amorphous SiO2 surface with an OH density of 4.1 nm⁻², reaction O-H* + O-SiH2(NHtBu)* → (O)2SiH2* + tBuNH2 (later ligand exchange; following O-H* + SiH2(NHtBu)2 → O-SiH2(NHtBu)* + tBuNH2; the grafted Si is bonded to one O of the surface), 1.45 nm² cell; HSE06-D3(BJ)//r2SCAN+rVV10 (remark: r2SCAN+rVV10 missed its lab check on barriers; may be largely strain; one patch of a glass that a learned potential made; the path ends above the lowest product, and the step's own rise may be far lower); overall energy barrier including desorption (largest rise from any state to a later one): 0.92 eV